Simulation summary

Crystal; Case; Theory; Remark; Position of the slab's highest filled level on the vacuum scale prior to the reaction step [eV]; Energy of the slab's lowest unoccupied state relative to the vacuum level before reaction [eV]; out-of-plane dipole moment change per cell from the starting surface to the transition state (outward positive) [e Å]
amorphous SiO2 with 4.1 OH per nm²; "reaction (O)2BCl* + H2O → (O)2B(OH)* + HCl (co-reactant's ligand exchange; following O-H* + BCl3 → O-BCl2* + HCl and then O-H* + O-BCl2* → (O)2BCl* + HCl; the grafted B is bonded to two O of the surface), 1.45 nm² cell"; r²SCAN+rVV10; one patch of a glass that a learned potential made; -8.36; -2.13; -0.29